* In+Ta co-substituted Hf0.5Zr0.5O2 with the tetragonal P42/nmc structure (cation-site fractions: 6.25% In, 6.25% Ta), stress-free, one quasi-random Hf14Zr14In2Ta2O64 cell: hybrid DFT (HSE06) (remark: not checked against measurements) average high-frequency dielectric constant ε∞ 4.60
* tetragonal HfO2 in P42/nmc with Al at 6.25% and Sc at 6.25% of the cation sites and O vacancies at 3.12% of the O sites for charge neutrality, stress-free, one quasi-random Hf28Al2Sc2O62 cell: DFT (PBEsol) (remark: not checked against measurements; the tetragonal cell is distorted, and is tetragonal only on average) average high-frequency dielectric constant ε∞ 4.99